aminated (001) surface of monoclinic HfO2 with 3.8 bridging NH2 and 3.8 bridging OH groups per nm², surface Hf atom (bonded to 6 O; 1.7 Å below the adsorbate-free surface's top heavy atom) beside reacted Sn(NMe2)4 (turned into C8H25N4Sn (with H from the slab, on Hf and N)), coverage 0.95 per nm² by HSE06 ΔSCF on r2SCAN+rVV10 geometries (remark: its lab check passed, but had no case like this; the surface is metastable, as it has a lower form; other products may be lower; less sure for a transition metal in a compound) -> core-level Hf 4f7/2 binding-energy shift (relative to the substrate's own line) -0.42 eV